Calculated properties

crystal  symmetry  method  distance to the next valence band [eV]
thallium palladium platinum sulfide Tl$_2$PdPt$_3$S$_6$  P$\bar{3}$m1  r²SCAN  0.42